## In$_{2}$Sn$_{3}$Bi$_{2}$ (Pnnm)
HSE06 hybrid DFT results
calculated band gap in the presence of spin-orbit coupling: 0.00 eV

## KCuMnS$_{2}$ (Cmme)
r2SCAN meta-GGA results
magnetic moment per atom: 0.00 μB per atom